| crystal | case | method | average lattice thermal conductivity at 300 K [W m-1 K-1] | average lattice thermal conductivity of the isotopically pure crystal at 300 K [W m-1 K-1] |
|---|---|---|---|---|
| rock-salt LiCl | at 4 gigapascals | PET-MAD-S 1.6+D3(BJ) (machine-learned potential) | 8.907 | 9.313 |